Within r2SCAN, the (201) surface of YGa6 (space group P4/nbm) is found to have a DFT-r2SCAN adsorption energy of atomic hydrogen of -0.12 eV, a DFT-r2SCAN adsorption energy of atomic sulfur of -1.42 eV and a r2SCAN adsorption energy of H relative to that of S of 1.29 eV.
The (201) surface of W2MnB2 (space group P4/mbm) was studied in r2SCAN, where its DFT-r2SCAN adsorption energy of atomic hydrogen equals -0.92 eV, its DFT-r2SCAN adsorption energy of atomic nitrogen equals -1.59 eV and its r2SCAN adsorption energy of H relative to that of N equals 0.667 eV.
The (100) surface of Ni2Pt3 (space group P-1) was studied in r2SCAN, where its DFT-r2SCAN adsorption energy of atomic hydrogen equals -0.52 eV, its DFT-r2SCAN adsorption energy of atomic sulfur equals -1.665 eV and its r2SCAN adsorption energy of H relative to that of S equals 1.14 eV.
Within r2SCAN, a (101) slab of CePt₂Au₃ (space group Imm2, No. 44) is found to have a DFT-r2SCAN adsorption energy of atomic hydrogen of -0.46 eV, a CO adsorption energy (r2SCAN) of -1.617 eV and a r2SCAN adsorption energy of H relative to that of CO of 1.16 eV.
Within r2SCAN, a (114) slab of HfNi₁₂Ga₃ (space group P4/mmm, No. 123) is found to have a DFT-r2SCAN adsorption energy of atomic hydrogen of -0.94 eV, a CO adsorption energy (r2SCAN) of -2.269 eV and a r2SCAN adsorption energy of H relative to that of CO of 1.33 eV.
The (010) surface of BaMn2O3 (space group Immm) (slab: large) was studied in r2SCAN, where its DFT-r2SCAN adsorption energy of atomic hydrogen equals 0.55 eV.
The (110) surface of Sc2OsSn (space group Fm-3m) (slab: large) was studied in r2SCAN, where its DFT-r2SCAN adsorption energy of atomic hydrogen equals -1.283 eV, its CO adsorption energy (r2SCAN) equals -2.87 eV and its r2SCAN adsorption energy of H relative to that of CO equals 1.59 eV.
Within r2SCAN, the (110) surface of HfTaC2 (space group P4/mmm) is found to have a DFT-r2SCAN adsorption energy of atomic hydrogen of 0.159 eV.
The (110) surface of MnFeP2 (space group Pmc21) was studied in r2SCAN, where its DFT-r2SCAN adsorption energy of atomic hydrogen equals 0.70 eV, its DFT-r2SCAN adsorption energy of atomic oxygen equals 0.55 eV and its r2SCAN adsorption energy of H relative to that of O equals 0.15 eV.
Within r2SCAN, a (112) slab of TiPd₅Si (space group P4/mmm, No. 123) is found to have a DFT-r2SCAN adsorption energy of atomic hydrogen of -0.75 eV, a DFT-r2SCAN adsorption energy of atomic oxygen of -0.84 eV and a r2SCAN adsorption energy of H relative to that of O of 0.09 eV.
A (001) slab of Gd₂Ni₂Zn (space group Immm, No. 71) was studied in r2SCAN, where its DFT-r2SCAN adsorption energy of atomic hydrogen equals -0.46 eV, its DFT-r2SCAN adsorption energy of atomic sulfur equals -2.61 eV and its r2SCAN adsorption energy of H relative to that of S equals 2.15 eV.
Within r2SCAN, ZrCuSiAs (space group P4/nmm, No. 129) is found to have a DFT-r2SCAN adsorption energy of atomic hydrogen of -0.67 eV, a CH₃ adsorption energy (r2SCAN) of 0.17 eV and a r2SCAN adsorption energy of H relative to that of CH₃ of -0.83 eV.
The (010) surface of Ag2SiTe3 (space group Imm2) was studied in r2SCAN, where its DFT-r2SCAN adsorption energy of atomic hydrogen equals 0.53 eV, its CH₃ adsorption energy (r2SCAN) equals 1.20 eV and its r2SCAN adsorption energy of H relative to that of CH₃ equals -0.67 eV.
A (211) slab of Ta₃Ga₂ (space group P4/mbm, No. 127) was studied in r2SCAN, where its DFT-r2SCAN adsorption energy of atomic hydrogen equals -1.33 eV.
A (112̄1) slab of ScNiAl (space group P6̄2m, No. 189) was studied in r2SCAN, where its DFT-r2SCAN adsorption energy of atomic hydrogen equals -0.87 eV, its CH₃ adsorption energy (r2SCAN) equals -0.09 eV and its r2SCAN adsorption energy of H relative to that of CH₃ equals -0.78 eV.
The (02-21) surface of Li2AcCu9 (space group R-3m) (slab: large) was studied in r2SCAN, where its DFT-r2SCAN adsorption energy of atomic hydrogen equals -0.65 eV, its DFT-r2SCAN adsorption energy of atomic sulfur equals -2.82 eV and its r2SCAN adsorption energy of H relative to that of S equals 2.17 eV.